HSE06 on r2SCAN geometries predicts that InP (F-43m) with Se on 3.12% of the P sites (6.1×10²⁰ cm⁻³) (periodic array of neutral dopants, at the undoped r2SCAN+rVV10 lattice, no spin-orbit coupling) (remark: this method missed its lab check; the sampled k-points may miss some valleys) has an absorption-edge upshift ΔE (undoped host + jellium, same electron concentration n) of 1.061 eV, an electron optical mass in the jellium-doped pure host at equal carrier density of 0.266 m_e and an unscreened plasma energy ħω_p of the undoped host at the same electron density in jellium of 1.78 eV.
LAK on r2SCAN geometries gives β-Ga2O3 (C2/m) with Hf on 8.33% of the Ga sites (3.2×10²¹ cm⁻³) (periodic array of neutral dopants, site beside 6 O, at the undoped r2SCAN lattice, no spin-orbit coupling) (remark: the same calculation in HSE06 missed its lab check) a BM shift (undoped host, RBA, same electron density n) of 1.893 eV, an optical effective mass m*_opt from rigidly filling the undoped host's conduction band with as many electrons of 0.587 m_e and an unscreened plasma frequency ħω_p (rigid-band model of the undoped host, same electron density) of 2.73 eV.
TASK on r2SCAN geometries gives β-Ga2O3 (C2/m) with substitutional Zr_Ga at a concentration of 1.6×10²¹ cm⁻³ (4.17% of Ga sites) (dopants: neutral and periodic, site neighbors: 6 O, lattice: undoped r2SCAN, site symmetry: m, SOC: off) (remark: the same calculation in HSE06 missed its lab check) a BM shift (undoped host, RBA, same electron density n) of 1.293 eV, an optical effective mass m*_opt from rigidly filling the undoped host's conduction band with as many electrons of 0.492 m_e and an unscreened plasma frequency ħω_p (rigid-band model of the undoped host, same electron density) of 2.11 eV.
DFT (r2SCAN) gives β-Ga2O3 (C2/m) with Ge on 1.67% of the Ga sites (6.3×10²⁰ cm⁻³) (periodic array of neutral dopants, site beside 4 O, at the undoped r2SCAN lattice, site symmetry m, no spin-orbit coupling) (remark: the same calculation in HSE06 missed its lab check; another form is close in energy, and other methods may prefer it) a BM shift (undoped host, RBA, same electron density n) of 0.845 eV, an optical effective mass m*_opt from rigidly filling the undoped host's conduction band with as many electrons of 0.390 m_e and an unscreened plasma frequency ħω_p (rigid-band model of the undoped host, same electron density) of 1.50 eV.
DFT (r2SCAN) predicts that thallium-doped germanium (Fd-3m) with a substitutional dopant concentration of 6.8×10²⁰ cm⁻³ (1.56 at.%) (neutral dopants in a periodic supercell, undoped r2SCAN lattice parameters, without SOC, CBM taken at L) (remark: the same calculation in HSE06 missed its lab check) has an optical band gap widening (undoped host, same hole concentration, jellium background) of 0.644 eV, an optical effective mass for the same hole doping modelled by a uniform neutralising background instead of dopants of 0.288 m_e and an unscreened Drude plasma frequency of the pure host with equivalent jellium-compensated hole doping of 1.81 eV.
LAK on r2SCAN geometries gives Ge (Fd-3m) with Al on 0.781% of the Ge sites (3.4×10²⁰ cm⁻³) (periodic array of neutral dopants, at the undoped r2SCAN lattice, no spin-orbit coupling, conduction band edge taken at L) (remark: the same calculation in HSE06 missed its lab check) an increase in the optical absorption threshold energy of 0.386 eV, a hole optical effective mass of 0.282 m_e and an unscreened plasma frequency of 1.29 eV.
HSE06 on r2SCAN geometries gives In-doped ZnO (P63mc, 2.08% of Zn sites substituted, 8.8×10²⁰ cm⁻³) (non-SOC calculation, ordered array of neutral impurities, host at its undoped r2SCAN lattice constants) (remark: this method missed its lab check) a BM shift (undoped host, RBA, same electron density n) of 1.134 eV, an optical effective mass m*_opt from rigidly filling the undoped host's conduction band with as many electrons of 0.419 m_e and an unscreened plasma frequency ħω_p (rigid-band model of the undoped host, same electron density) of 1.70 eV.
HSE06 on r2SCAN geometries predicts that InAs (F-43m) with Ge on 3.7% of the As sites (6.6×10²⁰ cm⁻³) (periodic array of neutral dopants, at the undoped r2SCAN+rVV10 lattice, no spin-orbit coupling) (remark: this method missed its lab check) has an increase in the optical gap ΔE_g,opt (undoped host, rigid bands, equal hole density) of 0.414 eV, an optical effective mass of the undoped host at the same hole concentration in the rigid-band approximation of 0.457 m_e and an unscreened intraband plasma energy ħω_p of the dopant-free host with the Fermi level rigidly shifted to the same hole density of 1.41 eV.
TASK on r2SCAN geometries predicts that InAs (F-43m) with 6.25% of the As atoms replaced by Te (1.1×10²¹ cm⁻³) (ordered neutral dopants, r2SCAN+rVV10 lattice parameters of the pristine host, spin-orbit coupling neglected) (remark: the same calculation in HSE06 missed its lab check; the sampled k-points may miss some valleys) has an absorption-edge upshift ΔE (undoped host + jellium, same electron concentration n) of 1.499 eV, an electron optical mass in the jellium-doped pure host at equal carrier density of 0.272 m_e and an unscreened plasma energy ħω_p of the undoped host at the same electron density in jellium of 2.38 eV.
LAK on r2SCAN geometries predicts that Si-doped β-Ga2O3 (C2/m, 1.67% of Ga sites substituted, 6.3×10²⁰ cm⁻³) (neutral dopants periodically arranged on sites with 4-fold oxygen coordination, undoped lattice constants from r2SCAN, SOC omitted) (remark: the same calculation in HSE06 missed its lab check) has a BM shift (undoped host, RBA, same electron density n) of 0.828 eV, an optical effective mass m*_opt from rigidly filling the undoped host's conduction band with as many electrons of 0.393 m_e and an unscreened plasma frequency ħω_p (rigid-band model of the undoped host, same electron density) of 1.49 eV.
DFT (r2SCAN) predicts that cubic In2O3 (space group Ia-3) in which W replaces 3.12% of the In atoms (9.5×10²⁰ cm⁻³) (charge-neutral periodic doping, site bonded to 6 oxygen atoms, cell fixed to the undoped r2SCAN lattice, dopant site symmetry 2, no spin-orbit interaction) (remark: the same calculation in HSE06 missed its lab check; another form is close in energy, and other methods may prefer it) has a BM shift (undoped host, RBA, same electron density n) of 1.221 eV, an optical effective mass m*_opt from rigidly filling the undoped host's conduction band with as many electrons of 0.389 m_e and an unscreened plasma frequency ħω_p (rigid-band model of the undoped host, same electron density) of 1.84 eV.
HSE06 on r2SCAN geometries gives the F-43m InAs host with sulfur incorporated at 3.7% of the arsenic lattice positions (6.6×10²⁰ cm⁻³) (ordered neutral dopants, r2SCAN+rVV10 lattice parameters of the pristine host, spin-orbit coupling neglected) (remark: this method missed its lab check; the sampled k-points may miss some valleys) an absorption-edge upshift ΔE (undoped host + jellium, same electron concentration n) of 1.487 eV, an electron optical mass in the jellium-doped pure host at equal carrier density of 0.231 m_e and an unscreened plasma energy ħω_p of the undoped host at the same electron density in jellium of 1.98 eV.
TASK on r2SCAN geometries gives Ge (Fd-3m) with Ga on 0.463% of the Ge sites (2.0×10²⁰ cm⁻³) (periodic array of neutral dopants, at the undoped r2SCAN lattice, no spin-orbit coupling, conduction band edge taken at L) (remark: the same calculation in HSE06 missed its lab check) an optical band gap widening (undoped host, same hole concentration, jellium background) of 0.334 eV, an optical effective mass for the same hole doping modelled by a uniform neutralising background instead of dopants of 0.239 m_e and an unscreened Drude plasma frequency of the pure host with equivalent jellium-compensated hole doping of 1.08 eV.
DFT (r2SCAN) predicts that the F-43m InAs host with tellurium incorporated at 1.56% of the arsenic lattice positions (2.8×10²⁰ cm⁻³) (ordered neutral dopants, r2SCAN+rVV10 lattice parameters of the pristine host, spin-orbit coupling neglected) (remark: the same calculation in HSE06 missed its lab check) has a BM shift (undoped host, RBA, same electron density n) of 1.291 eV, an optical effective mass m*_opt from rigidly filling the undoped host's conduction band with as many electrons of 0.233 m_e and an unscreened plasma frequency ħω_p (rigid-band model of the undoped host, same electron density) of 1.28 eV.
TASK on r2SCAN geometries predicts that substitutional Ge_(1−x)B_x (Fd-3m, x = 3.12%, [B] = 1.4×10²¹ cm⁻³) (neutral dopants in a periodic supercell, undoped r2SCAN lattice parameters, without SOC, CBM taken at L) (remark: the same calculation in HSE06 missed its lab check) has an increase in the optical gap ΔE_g,opt (undoped host, rigid bands, equal hole density) of 0.974 eV, an optical effective mass of the undoped host at the same hole concentration in the rigid-band approximation of 0.297 m_e and an unscreened intraband plasma energy ħω_p of the dopant-free host with the Fermi level rigidly shifted to the same hole density of 2.52 eV.
DFT (r2SCAN) gives InAs (F-43m) with Sn on 1.56% of the In sites (2.8×10²⁰ cm⁻³) (periodic array of neutral dopants, at the undoped r2SCAN+rVV10 lattice, no spin-orbit coupling) (remark: the same calculation in HSE06 missed its lab check; the sampled k-points may miss some valleys) an absorption-edge upshift ΔE (undoped host + jellium, same electron concentration n) of 1.287 eV, an electron optical mass in the jellium-doped pure host at equal carrier density of 0.233 m_e and an unscreened plasma energy ħω_p of the undoped host at the same electron density in jellium of 1.28 eV.